Simulation summary

Q: What does DFT (r2SCAN) give for a neutral Li interstitial in Li in Im-3m (54-atom cell)?
A: The density of states within about 0.4 eV of the Fermi level is 0.428 states/eV per atom.

Q: What does HSE06@PBE give for scheelite-type YAsO4(001) surface (11.1 Å film)?
A: The theoretical band gap is 5.82 eV.

Task: estimate the DFT-PBE result for Ga3SbAs2 in P3m1.
Answer: formation energy -0.26 eV per atom

Q: What does revPBE give for TaWS4 in P1?
A: The density of states within about 0.4 eV of the Fermi level is 0.396 states/eV per atom.